Relaxed structures from a DFT study of Ga on Si's site at the C core of the basal 90° Shockley partial in SiC (P63mc)

They can include metastable forms and reference structures, such as a clean host or a free molecule. Learned potentials proposed many of the starting structures, and made any amorphous part.

The defect in the dipole's cell (C448GaSi447, charge +1), relaxed in r2SCAN:
896
Lattice="19.5304 -20.1947 -1.4829 17.7455 20.1947 1.5496 0 0 12.3107" pbc="T T T"
C 7.015 -2.978 -0.076
Si 5.336 -2.255 -0.096
C 19.101 -17.969 -0.034
Si 20.901 -17.344 -0.034
C 20.983 -15.451 -0.01
C 15.689 -15.424 -0.014
Si 17.464 -14.799 -0.008
Si 22.777 -14.826 -0.003
C 17.499 -12.908 0.013
C 22.814 -12.921 0.022
Si 15.737 -12.274 0.015
Si 21.042 -12.286 0.021
Si 26.388 -12.311 0.045
C 10.429 -10.417 0.025
C 15.736 -10.396 0.033
C 21.052 -10.391 0.04
Si 13.963 -9.778 0.034
Si 19.272 -9.76 0.041
Si 24.618 -9.748 0.049
C 8.647 -7.954 0.008
Si 10.42 -7.36 0.04
C 31.811 -5.314 0.027
Si 6.937 -4.856 -0.028
Si 28.178 -4.584 0.035
C 33.731 -2.809 -0.006
C 28.169 -2.607 0.001
Si 31.963 -2.154 -0.021
C 26.398 -10.393 0.051
C 13.941 -7.901 0.052
C 19.25 -7.864 0.06
C 24.615 -7.83 0.064
C 29.973 -7.823 0.051
Si 15.697 -7.26 0.059
Si 21.022 -7.232 0.065
Si 26.398 -7.181 0.065
C 10.411 -5.512 0.064
C 15.647 -5.379 0.083
C 20.969 -5.339 0.086
C 26.383 -5.257 0.079
Si 12.14 -4.825 0.083
Si 17.393 -4.729 0.089
Si 22.737 -4.696 0.093
C 12.085 -2.943 0.127
C 17.282 -2.837 0.111
C 22.625 -2.8 0.122
Si 15.486 -2.221 0.121
Si 20.795 -2.189 0.116
Si 26.232 -2.088 0.13
C 15.276 -0.335 0.137
C 20.587 -0.304 0.135
Si 18.774 0.323 0.124
Si 10.319 -2.44 0.151
Si 13.447 0.276 0.188
Si 24.049 0.376 0.19
C 25.864 -0.222 0.3
C 9.808 -0.625 0.376
C 8.363 -0.58 1.086
C 29.6 -0.198 1.304
C 2.931 -0.318 1.413
Si 4.761 0.296 1.37
Si 31.411 0.394 1.431
C 4.938 2.185 1.431
Si 6.779 2.771 1.438
Si 18.246 -17.331 1.508
C 23.657 -15.471 1.532
C 18.327 -15.441 1.528
Si 14.835 -14.773 1.529
Si 20.111 -14.811 1.532
Si 7.767 -7.354 1.541
C 7.78 -5.498 1.525
C 4.436 -2.876 1.452
C 30.994 -2.758 1.531
Si 7.898 -2.411 1.458
Si 2.712 -2.214 1.454
Si 34.666 -2.186 1.526
Si 29.203 -2.064 1.502
C 34.872 -0.291 1.491
Si 36.682 0.335 1.502
C 31.584 2.277 1.5
Si 33.362 2.886 1.513
Si 28.169 3.025 1.527
C 6.821 4.679 1.494
C 28.18 4.868 1.542
Si 29.95 5.455 1.54
C 12.207 9.783 1.55
Si 10.43 10.44 1.543
C 15.799 12.312 1.53
C 21.099 12.283 1.535
Si 17.584 12.932 1.528
Si 22.871 12.886 1.537
Si 12.242 12.974 1.528
C 17.643 14.826 1.507
C 22.909 14.764 1.515
Si 14.098 15.485 1.503
Si 19.434 15.452 1.503
C 19.552 17.35 1.473
Si 17.809 17.996 1.472
C 14.857 -12.894 1.55
C 20.151 -12.913 1.555
C 25.488 -12.943 1.577
Si 13.093 -12.27 1.552
Si 18.384 -12.282 1.556
Si 23.712 -12.295 1.567
C 13.088 -10.406 1.569
C 18.388 -10.394 1.575
C 23.724 -10.389 1.583
Si 11.314 -9.807 1.567
Si 16.614 -9.764 1.576
Si 21.942 -9.755 1.583
Si 27.291 -9.747 1.594
C 11.302 -7.947 1.579
C 16.588 -7.876 1.596
C 21.928 -7.851 1.601
C 27.295 -7.818 1.601
Si 13.054 -7.298 1.594
Si 18.352 -7.243 1.602
Si 23.706 -7.212 1.606
Si 29.079 -7.174 1.589
C 13.019 -5.425 1.621
C 18.296 -5.356 1.624
C 23.666 -5.31 1.626
C 29.092 -5.237 1.576
Si 9.545 -4.924 1.609
Si 14.756 -4.758 1.627
Si 20.054 -4.715 1.629
Si 25.445 -4.651 1.629
Si 30.923 -4.663 1.563
C 10.494 2.206 1.623
C 15.94 2.202 1.645
C 21.253 2.229 1.643
C 26.436 2.388 1.637
Si 12.293 2.791 1.633
Si 17.701 2.837 1.636
Si 22.987 2.88 1.643
C 12.246 4.695 1.599
C 17.616 4.726 1.609
C 22.924 4.76 1.609
Si 8.628 5.3 1.559
Si 14.024 5.341 1.6
Si 19.379 5.365 1.606
Si 24.664 5.433 1.596
C 8.635 7.229 1.553
C 13.996 7.248 1.577
C 19.34 7.258 1.582
C 24.644 7.3 1.578
C 29.955 7.32 1.56
Si 12.206 7.869 1.568
Si 17.559 7.88 1.578
Si 22.869 7.894 1.579
Si 28.181 7.923 1.564
C 17.551 9.772 1.557
C 22.856 9.765 1.563
Si 15.777 10.409 1.55
Si 21.088 10.397 1.557
Si 26.397 10.379 1.567
C 9.565 -3.094 1.678
C 14.662 -2.874 1.657
C 19.938 -2.821 1.652
C 25.356 -2.747 1.666
Si 12.881 -2.272 1.675
Si 18.127 -2.203 1.652
Si 23.49 -2.162 1.666
C 12.66 -0.42 1.725
C 17.928 -0.317 1.665
C 23.233 -0.281 1.716
Si 16.11 0.308 1.675
Si 21.422 0.34 1.678
Si 26.615 0.548 1.875
Ga 10.7 0.243 1.975
Si 7.482 0.213 2.772
Si 28.843 0.555 2.816
C 5.619 -0.361 2.88
C 19.101 -17.97 3.044
Si 20.901 -17.344 3.044
C 7.008 -2.987 3.002
Si 5.332 -2.257 2.98
C 32.225 -0.264 2.981
Si 2.072 0.322 2.961
Si 34.034 0.352 3.025
C 7.686 2.105 2.967
C 2.239 2.213 2.983
C 34.203 2.24 3.05
C 29.01 2.395 3.044
Si 4.056 2.827 2.978
Si 30.77 2.95 3.047
Si 5.931 5.334 3.034
C 14.974 14.843 3.046
C 20.288 14.808 3.047
Si 22.07 15.421 3.044
Si 16.777 15.465 3.042
C 16.891 17.365 3.016
C 20.983 -15.451 3.067
C 15.689 -15.424 3.064
Si 17.464 -14.799 3.07
Si 22.776 -14.826 3.074
C 17.499 -12.908 3.091
C 22.814 -12.921 3.1
Si 15.737 -12.274 3.092
Si 21.042 -12.286 3.098
Si 26.388 -12.312 3.123
C 10.429 -10.417 3.103
C 15.736 -10.396 3.111
C 21.052 -10.391 3.117
C 26.398 -10.394 3.129
Si 13.963 -9.778 3.112
Si 19.272 -9.76 3.118
Si 24.618 -9.748 3.126
C 8.647 -7.955 3.086
C 13.941 -7.901 3.13
C 19.25 -7.864 3.138
C 24.615 -7.83 3.142
C 29.973 -7.823 3.129
Si 10.421 -7.36 3.118
Si 15.697 -7.26 3.139
Si 21.022 -7.232 3.143
Si 26.398 -7.181 3.143
C 10.411 -5.514 3.145
C 31.811 -5.315 3.105
Si 6.933 -4.861 3.05
Si 28.178 -4.584 3.113
C 33.731 -2.81 3.071
C 28.169 -2.607 3.079
Si 31.964 -2.154 3.056
Si 9.548 2.72 3.128
C 9.521 4.651 3.123
C 14.936 4.711 3.145
C 20.278 4.737 3.149
C 25.548 4.831 3.135
C 30.813 4.818 3.073
Si 11.321 5.306 3.129
Si 16.709 5.353 3.142
Si 22.03 5.383 3.144
Si 27.302 5.469 3.092
C 11.311 7.229 3.109
C 16.672 7.253 3.119
C 21.997 7.267 3.121
C 27.296 7.326 3.101
Si 9.53 7.87 3.094
Si 14.886 7.876 3.113
Si 20.219 7.884 3.118
Si 25.52 7.913 3.113
C 9.537 9.793 3.082
C 14.883 9.776 3.093
C 20.207 9.767 3.098
C 25.511 9.771 3.107
Si 13.105 10.418 3.086
Si 18.438 10.404 3.092
Si 23.737 10.385 3.1
C 13.126 12.332 3.069
C 18.457 12.3 3.071
C 23.739 12.258 3.081
Si 14.92 12.945 3.066
Si 20.234 12.918 3.07
C 15.646 -5.378 3.164
C 20.969 -5.339 3.164
C 26.383 -5.258 3.157
Si 12.135 -4.816 3.164
Si 17.392 -4.729 3.167
Si 22.737 -4.696 3.171
C 12.077 -2.929 3.209
C 17.28 -2.836 3.19
C 22.625 -2.8 3.2
Si 15.482 -2.221 3.197
Si 20.795 -2.189 3.194
Si 26.232 -2.087 3.208
C 15.263 -0.335 3.224
C 20.586 -0.304 3.213
Si 18.773 0.323 3.203
C 13.237 2.17 3.186
C 18.608 2.215 3.18
C 23.871 2.261 3.188
Si 15.014 2.817 3.176
Si 20.357 2.852 3.177
Si 25.571 2.974 3.174
Si 10.309 -2.401 3.258
Si 13.424 0.274 3.257
Si 24.049 0.375 3.268
C 25.861 -0.222 3.378
C 9.827 -0.614 3.628
C 8.29 -0.584 4.197
C 29.603 -0.198 4.382
Si 4.754 0.293 4.449
C 4.434 -2.877 4.53
Si 7.878 -2.413 4.54
Si 2.71 -2.215 4.531
C 2.927 -0.319 4.491
Si 31.411 0.394 4.508
C 4.936 2.183 4.509
Si 6.778 2.768 4.519
C 19.552 17.35 4.549
Si 17.808 17.995 4.549
C 18.002 19.892 4.522
Si 18.246 -17.331 4.585
C 23.655 -15.471 4.609
C 18.327 -15.441 4.605
Si 14.835 -14.774 4.606
Si 20.111 -14.811 4.61
C 14.857 -12.894 4.628
C 20.151 -12.913 4.633
Si 13.093 -12.27 4.629
Si 18.384 -12.282 4.634
Si 23.712 -12.295 4.645
C 13.088 -10.406 4.646
Si 11.314 -9.807 4.645
Si 7.764 -7.356 4.619
C 7.774 -5.503 4.604
Si 30.923 -4.663 4.641
C 30.994 -2.758 4.608
Si 34.667 -2.186 4.604
Si 29.204 -2.063 4.579
C 34.872 -0.291 4.568
Si 36.681 0.335 4.579
C 31.585 2.277 4.578
Si 33.363 2.886 4.591
Si 28.169 3.025 4.605
C 6.819 4.678 4.572
C 28.18 4.868 4.619
Si 8.625 5.298 4.64
Si 29.95 5.455 4.617
C 8.634 7.228 4.634
C 29.955 7.32 4.637
Si 12.205 7.867 4.646
Si 28.181 7.923 4.641
C 12.207 9.782 4.628
C 17.551 9.772 4.634
C 22.856 9.765 4.641
Si 10.43 10.439 4.621
Si 15.777 10.409 4.628
Si 21.088 10.396 4.634
Si 26.397 10.379 4.645
C 15.799 12.312 4.608
C 21.098 12.282 4.613
Si 17.584 12.932 4.606
Si 22.87 12.884 4.615
Si 12.242 12.974 4.606
C 17.643 14.826 4.584
C 22.906 14.761 4.592
Si 14.098 15.485 4.581
Si 19.434 15.451 4.58
C 25.487 -12.944 4.654
C 18.388 -10.394 4.653
C 23.724 -10.389 4.661
Si 16.614 -9.764 4.654
Si 21.942 -9.755 4.661
Si 27.291 -9.748 4.671
C 11.302 -7.948 4.657
C 16.589 -7.876 4.674
C 21.928 -7.851 4.679
C 27.296 -7.818 4.678
Si 13.053 -7.297 4.671
Si 18.352 -7.243 4.68
Si 23.706 -7.212 4.684
Si 29.079 -7.174 4.666
C 13.018 -5.423 4.697
C 18.296 -5.355 4.702
C 23.666 -5.311 4.704
C 29.092 -5.237 4.654
Si 9.538 -4.929 4.688
Si 14.751 -4.752 4.705
Si 20.054 -4.715 4.707
Si 25.445 -4.65 4.707
C 14.651 -2.859 4.735
C 19.937 -2.821 4.73
C 25.356 -2.747 4.744
Si 18.126 -2.202 4.73
Si 23.49 -2.162 4.743
C 17.926 -0.316 4.743
C 10.509 2.091 4.722
C 15.938 2.202 4.721
C 21.253 2.229 4.721
C 26.435 2.388 4.715
Si 12.302 2.77 4.716
Si 17.7 2.837 4.713
Si 22.987 2.88 4.721
C 12.237 4.675 4.677
C 17.616 4.726 4.686
C 22.924 4.76 4.687
Si 14.02 5.333 4.677
Si 19.379 5.365 4.683
Si 24.664 5.433 4.673
C 13.993 7.242 4.654
C 19.34 7.257 4.66
C 24.644 7.3 4.655
Si 17.558 7.88 4.655
Si 22.869 7.894 4.657
C 9.545 -3.108 4.76
Si 12.864 -2.258 4.755
C 12.573 -0.375 4.83
C 23.232 -0.281 4.794
Si 16.107 0.31 4.755
Si 21.422 0.34 4.755
Si 10.696 0.187 4.985
Si 26.616 0.548 4.952
Si 7.475 0.2 5.834
Si 28.842 0.555 5.891
C 5.609 -0.363 5.96
Si 2.07 0.322 6.039
C 7.682 2.101 6.046
C 19.101 -17.97 6.122
Si 20.901 -17.345 6.122
C 20.982 -15.451 6.145
C 15.689 -15.424 6.142
Si 17.464 -14.799 6.147
Si 6.93 -4.861 6.13
C 6.999 -2.99 6.085
C 33.731 -2.809 6.149
Si 5.326 -2.258 6.059
Si 31.964 -2.154 6.134
C 32.225 -0.264 6.059
Si 34.034 0.352 6.103
C 2.238 2.213 6.061
C 34.203 2.24 6.127
C 29.01 2.394 6.122
Si 4.055 2.827 6.056
Si 30.77 2.95 6.124
Si 5.929 5.333 6.112
C 13.126 12.331 6.147
C 18.456 12.3 6.148
Si 14.92 12.945 6.143
Si 20.233 12.917 6.147
C 14.974 14.843 6.123
C 20.287 14.807 6.124
Si 22.068 15.419 6.122
Si 16.777 15.465 6.119
C 16.891 17.364 6.094
Si 22.776 -14.827 6.152
C 17.499 -12.908 6.169
C 22.814 -12.921 6.178
Si 15.737 -12.274 6.17
Si 21.042 -12.286 6.176
Si 26.389 -12.314 6.2
C 10.429 -10.417 6.181
C 15.736 -10.396 6.189
C 21.052 -10.391 6.195
C 26.399 -10.395 6.206
Si 13.963 -9.778 6.189
Si 19.272 -9.76 6.196
Si 24.619 -9.749 6.204
C 8.648 -7.955 6.164
C 13.941 -7.9 6.207
C 19.251 -7.863 6.215
C 24.615 -7.831 6.219
C 29.973 -7.823 6.206
Si 10.421 -7.36 6.197
Si 15.696 -7.258 6.216
Si 21.022 -7.232 6.221
Si 26.398 -7.181 6.22
C 10.412 -5.514 6.223
C 15.644 -5.375 6.24
C 20.969 -5.339 6.242
C 26.383 -5.258 6.235
C 31.811 -5.315 6.183
Si 12.137 -4.818 6.24
Si 17.392 -4.727 6.244
Si 22.737 -4.695 6.249
Si 28.178 -4.584 6.191
C 28.169 -2.607 6.156
Si 9.545 2.694 6.213
C 9.526 4.63 6.195
C 14.936 4.711 6.223
C 20.278 4.737 6.227
C 25.548 4.831 6.213
C 30.813 4.817 6.151
Si 11.32 5.298 6.207
Si 16.709 5.354 6.22
Si 22.03 5.383 6.222
Si 27.302 5.469 6.169
C 11.31 7.223 6.186
C 16.672 7.253 6.197
C 21.997 7.267 6.199
C 27.296 7.326 6.178
Si 9.531 7.869 6.172
Si 14.885 7.874 6.19
Si 20.219 7.883 6.196
Si 25.52 7.913 6.191
C 9.537 9.792 6.16
C 14.883 9.774 6.17
C 20.207 9.767 6.176
C 25.511 9.771 6.185
Si 13.105 10.418 6.164
Si 18.438 10.404 6.17
Si 23.736 10.384 6.177
C 23.737 12.255 6.159
C 12.08 -2.932 6.286
C 17.278 -2.835 6.267
C 22.625 -2.799 6.278
Si 10.314 -2.407 6.316
Si 15.48 -2.218 6.276
Si 20.795 -2.189 6.272
Si 26.231 -2.087 6.285
C 15.256 -0.333 6.302
C 20.585 -0.304 6.29
Si 13.425 0.281 6.343
Si 18.772 0.324 6.28
Si 24.049 0.375 6.345
C 13.245 2.173 6.271
C 18.608 2.215 6.257
C 23.871 2.261 6.266
Si 15.019 2.819 6.256
Si 20.357 2.852 6.254
Si 25.571 2.974 6.251
C 25.861 -0.222 6.455
C 9.887 -0.573 6.631
C 8.302 -0.562 7.263
C 29.601 -0.198 7.459
Si 4.753 0.293 7.525
C 4.43 -2.877 7.609
Si 7.885 -2.396 7.605
Si 2.709 -2.214 7.61
C 2.925 -0.318 7.571
C 34.872 -0.291 7.647
Si 31.411 0.394 7.585
C 4.936 2.183 7.587
Si 6.777 2.769 7.593
C 6.819 4.678 7.649
C 19.551 17.349 7.627
Si 17.808 17.995 7.627
C 18.001 19.892 7.601
Si 18.246 -17.331 7.663
C 23.656 -15.471 7.687
C 18.327 -15.441 7.683
Si 14.835 -14.774 7.684
Si 20.111 -14.811 7.688
C 14.857 -12.894 7.705
C 20.151 -12.913 7.71
C 25.487 -12.943 7.731
Si 13.093 -12.27 7.707
Si 18.384 -12.282 7.711
Si 23.712 -12.295 7.722
C 13.089 -10.406 7.724
C 18.388 -10.394 7.731
C 23.724 -10.389 7.738
Si 11.314 -9.807 7.723
Si 16.614 -9.764 7.732
Si 21.942 -9.755 7.738
Si 27.291 -9.747 7.748
C 11.303 -7.949 7.734
Si 7.766 -7.354 7.696
Si 13.054 -7.297 7.748
Si 29.079 -7.174 7.744
C 7.778 -5.499 7.681
C 29.092 -5.237 7.731
Si 30.923 -4.663 7.718
C 30.994 -2.758 7.686
Si 34.667 -2.186 7.682
Si 29.204 -2.063 7.657
Si 36.682 0.335 7.658
C 31.584 2.277 7.656
Si 33.363 2.886 7.668
Si 28.169 3.025 7.682
C 28.18 4.868 7.697
Si 8.627 5.29 7.715
Si 29.95 5.454 7.695
C 8.636 7.223 7.709
C 13.992 7.241 7.732
C 19.34 7.258 7.738
C 24.644 7.299 7.733
C 29.955 7.32 7.715
Si 12.204 7.866 7.723
Si 17.559 7.88 7.733
Si 22.869 7.894 7.735
Si 28.181 7.923 7.719
C 12.207 9.781 7.705
C 17.551 9.772 7.712
C 22.856 9.764 7.719
Si 10.43 10.439 7.698
Si 15.776 10.408 7.706
Si 21.088 10.396 7.712
Si 26.397 10.379 7.723
C 15.799 12.311 7.685
C 21.098 12.282 7.691
Si 17.584 12.932 7.683
Si 22.869 12.884 7.693
Si 12.242 12.974 7.683
C 17.642 14.825 7.662
C 22.904 14.759 7.67
Si 14.098 15.485 7.659
Si 19.433 15.451 7.658
C 16.588 -7.875 7.751
C 21.928 -7.851 7.756
C 27.295 -7.818 7.756
Si 18.352 -7.243 7.757
Si 23.706 -7.212 7.761
C 13.019 -5.424 7.774
C 18.296 -5.355 7.779
C 23.666 -5.311 7.781
Si 9.541 -4.92 7.761
Si 14.752 -4.751 7.783
Si 20.054 -4.715 7.785
Si 25.445 -4.651 7.784
C 9.554 -3.089 7.828
C 14.651 -2.859 7.814
C 19.937 -2.821 7.808
C 25.356 -2.747 7.821
Si 12.866 -2.259 7.833
Si 18.126 -2.202 7.807
Si 23.49 -2.162 7.821
C 17.925 -0.316 7.82
Si 16.107 0.31 7.831
Si 21.423 0.34 7.832
C 10.511 2.088 7.804
C 15.94 2.203 7.8
C 21.253 2.229 7.798
C 26.435 2.388 7.792
Si 12.305 2.772 7.798
Si 17.702 2.838 7.791
Si 22.987 2.88 7.798
C 12.237 4.675 7.756
C 17.616 4.726 7.764
C 22.924 4.761 7.764
Si 14.021 5.333 7.755
Si 19.379 5.366 7.761
Si 24.664 5.433 7.751
C 12.579 -0.375 7.914
C 23.233 -0.281 7.871
Si 26.614 0.548 8.027
Si 10.71 0.19 8.055
Si 7.487 0.208 8.9
C 5.617 -0.361 9.034
Si 28.842 0.555 8.968
Si 5.33 -2.255 9.134
C 32.223 -0.264 9.137
Si 2.074 0.322 9.119
C 7.684 2.107 9.123
C 2.239 2.213 9.14
Si 4.056 2.827 9.134
C 19.101 -17.969 9.2
Si 20.901 -17.344 9.2
C 20.983 -15.451 9.223
C 15.688 -15.424 9.219
Si 17.464 -14.799 9.225
Si 22.776 -14.826 9.23
C 17.499 -12.908 9.246
Si 15.737 -12.274 9.248
C 8.648 -7.955 9.241
Si 6.932 -4.856 9.204
C 7.006 -2.983 9.155
C 33.731 -2.809 9.227
C 28.168 -2.607 9.234
Si 31.963 -2.154 9.212
Si 34.033 0.353 9.181
C 34.202 2.24 9.205
C 29.009 2.394 9.199
Si 30.77 2.95 9.201
C 30.812 4.817 9.229
Si 5.929 5.335 9.188
Si 27.302 5.469 9.247
Si 9.531 7.87 9.247
C 9.537 9.793 9.237
C 14.883 9.775 9.247
Si 13.106 10.418 9.241
Si 18.438 10.404 9.247
C 13.126 12.331 9.224
C 18.456 12.3 9.226
C 23.738 12.257 9.237
Si 14.92 12.945 9.221
Si 20.233 12.917 9.225
C 14.974 14.843 9.201
C 20.286 14.807 9.202
Si 22.067 15.42 9.2
Si 16.778 15.465 9.197
C 16.892 17.365 9.172
C 22.814 -12.921 9.255
Si 21.042 -12.286 9.254
Si 26.388 -12.311 9.277
C 10.429 -10.417 9.258
C 15.736 -10.397 9.266
C 21.052 -10.391 9.273
C 26.398 -10.393 9.284
Si 13.964 -9.778 9.266
Si 19.272 -9.76 9.274
Si 24.618 -9.748 9.281
C 13.942 -7.901 9.284
C 19.251 -7.863 9.293
C 24.615 -7.83 9.297
C 29.973 -7.823 9.284
Si 10.421 -7.36 9.272
Si 15.697 -7.258 9.293
Si 21.022 -7.232 9.298
Si 26.398 -7.181 9.298
C 10.413 -5.513 9.296
C 15.645 -5.375 9.317
C 20.969 -5.339 9.319
C 26.383 -5.258 9.312
C 31.811 -5.315 9.26
Si 12.139 -4.82 9.317
Si 17.392 -4.728 9.322
Si 22.737 -4.695 9.326
Si 28.178 -4.584 9.268
C 17.279 -2.835 9.345
Si 20.795 -2.189 9.349
C 13.248 2.174 9.35
C 18.609 2.215 9.334
C 23.871 2.261 9.343
Si 9.546 2.698 9.293
Si 15.022 2.82 9.335
Si 20.358 2.853 9.332
Si 25.571 2.974 9.329
C 9.527 4.632 9.271
C 14.937 4.712 9.301
C 20.278 4.737 9.304
C 25.548 4.831 9.291
Si 11.321 5.3 9.285
Si 16.71 5.354 9.298
Si 22.03 5.383 9.299
C 11.311 7.224 9.264
C 16.672 7.253 9.275
C 21.997 7.267 9.277
C 27.296 7.326 9.256
Si 14.885 7.874 9.268
Si 20.219 7.884 9.273
Si 25.52 7.913 9.268
C 20.207 9.767 9.254
C 25.511 9.771 9.262
Si 23.737 10.385 9.255
C 12.083 -2.934 9.364
C 22.625 -2.8 9.355
Si 10.32 -2.409 9.393
Si 15.482 -2.219 9.354
Si 26.232 -2.088 9.363
C 15.26 -0.333 9.38
C 20.587 -0.304 9.367
Si 13.431 0.282 9.425
Si 18.775 0.324 9.356
Si 24.049 0.375 9.422
C 25.863 -0.222 9.532
C 9.89 -0.574 9.704
C 8.306 -0.558 10.329
C 29.599 -0.197 10.537
Si 4.768 0.295 10.602
Si 18.245 -17.331 10.741
C 4.438 -2.875 10.688
Si 7.888 -2.394 10.676
Si 2.713 -2.214 10.688
Si 29.203 -2.064 10.734
C 2.935 -0.318 10.651
C 34.871 -0.291 10.724
Si 36.682 0.335 10.736
Si 31.41 0.395 10.663
C 4.939 2.185 10.665
C 31.584 2.277 10.733
Si 6.779 2.775 10.67
Si 33.362 2.886 10.746
C 6.82 4.682 10.725
C 17.643 14.826 10.74
C 22.906 14.762 10.748
Si 14.098 15.485 10.736
Si 19.434 15.452 10.736
C 19.552 17.35 10.707
Si 17.809 17.995 10.706
C 18.003 19.892 10.68
C 23.657 -15.47 10.764
C 18.327 -15.441 10.761
Si 14.835 -14.773 10.762
Si 20.111 -14.811 10.765
C 14.857 -12.894 10.783
C 20.151 -12.913 10.788
C 25.488 -12.943 10.809
Si 13.093 -12.27 10.785
Si 18.384 -12.282 10.789
Si 23.712 -12.295 10.8
C 13.088 -10.406 10.802
C 18.388 -10.394 10.808
C 23.724 -10.389 10.816
Si 11.314 -9.807 10.8
Si 16.614 -9.764 10.809
Si 21.942 -9.755 10.816
Si 27.291 -9.747 10.826
C 11.302 -7.947 10.812
C 16.589 -7.876 10.828
C 21.928 -7.851 10.834
C 27.295 -7.818 10.833
Si 7.765 -7.355 10.773
Si 13.054 -7.299 10.825
Si 18.352 -7.243 10.835
Si 23.706 -7.211 10.839
Si 29.079 -7.174 10.822
C 7.776 -5.5 10.757
C 29.092 -5.237 10.809
Si 9.539 -4.929 10.834
Si 30.923 -4.663 10.796
C 30.994 -2.757 10.763
Si 34.666 -2.186 10.76
Si 28.169 3.025 10.759
C 12.239 4.679 10.834
C 17.617 4.727 10.842
C 22.924 4.761 10.842
C 28.18 4.868 10.775
Si 8.626 5.302 10.788
Si 14.022 5.335 10.834
Si 19.38 5.366 10.838
Si 24.664 5.432 10.829
Si 29.95 5.455 10.773
C 8.634 7.23 10.783
C 13.993 7.243 10.81
C 19.341 7.258 10.816
C 24.644 7.299 10.811
C 29.955 7.32 10.793
Si 12.205 7.869 10.8
Si 17.559 7.88 10.81
Si 22.869 7.894 10.812
Si 28.181 7.923 10.797
C 12.207 9.783 10.782
C 17.551 9.772 10.79
C 22.856 9.765 10.796
Si 10.43 10.44 10.775
Si 15.777 10.409 10.783
Si 21.088 10.396 10.79
Si 26.397 10.379 10.8
C 15.799 12.312 10.763
C 21.098 12.283 10.768
Si 17.584 12.932 10.761
Si 22.87 12.885 10.77
Si 12.242 12.974 10.761
C 13.02 -5.427 10.851
C 18.296 -5.355 10.856
C 23.666 -5.31 10.859
Si 14.753 -4.753 10.861
Si 20.054 -4.715 10.862
Si 25.445 -4.651 10.862
C 9.551 -3.102 10.894
C 14.653 -2.86 10.891
C 19.939 -2.821 10.885
C 25.356 -2.747 10.899
Si 12.868 -2.261 10.912
Si 18.128 -2.202 10.884
Si 23.49 -2.162 10.899
C 17.932 -0.316 10.895
C 23.233 -0.281 10.949
Si 16.117 0.31 10.907
Si 21.423 0.34 10.91
C 10.512 2.097 10.882
C 15.942 2.203 10.878
C 21.254 2.229 10.876
C 26.436 2.388 10.87
Si 12.309 2.775 10.878
Si 17.703 2.838 10.869
Si 22.987 2.88 10.876
C 12.58 -0.376 10.991
Si 10.718 0.205 11.129
Si 26.614 0.548 11.106
Si 7.513 0.23 11.97
Si 28.844 0.556 12.049
C 5.637 -0.36 12.121
C 32.223 -0.264 12.215
Si 2.073 0.322 12.195
C 7.692 2.118 12.2
C 2.24 2.213 12.216
Si 4.056 2.828 12.211
C 16.891 17.365 12.25
Si 34.033 0.353 12.258
C 34.202 2.24 12.283
C 29.009 2.394 12.277
Si 30.77 2.95 12.28
C 9.524 4.656 12.338
C 30.812 4.817 12.306
Si 5.931 5.335 12.267
Si 27.302 5.469 12.325
C 11.312 7.231 12.34
C 27.296 7.326 12.334
Si 9.531 7.871 12.325
Si 14.886 7.876 12.346
Si 25.52 7.913 12.346
C 9.537 9.794 12.315
C 14.883 9.776 12.325
C 20.207 9.767 12.332
C 25.511 9.771 12.34
Si 13.105 10.419 12.319
Si 18.438 10.404 12.325
Si 23.737 10.385 12.333
C 13.126 12.332 12.302
C 18.457 12.3 12.304
C 23.738 12.257 12.314
Si 14.92 12.945 12.299
Si 20.234 12.918 12.303
C 14.974 14.843 12.279
C 20.288 14.808 12.28
Si 22.07 15.421 12.278
Si 16.777 15.465 12.275
C 13.247 2.173 12.427
C 18.609 2.215 12.413
C 23.871 2.261 12.421
Si 9.553 2.733 12.371
Si 15.019 2.82 12.412
Si 20.358 2.852 12.41
Si 25.571 2.974 12.407
C 14.938 4.713 12.378
C 20.278 4.737 12.382
C 25.549 4.831 12.368
Si 11.323 5.31 12.362
Si 16.71 5.355 12.375
Si 22.03 5.383 12.377
C 16.673 7.254 12.352
C 21.997 7.267 12.355
Si 20.219 7.884 12.351
C 18.003 19.892 13.756
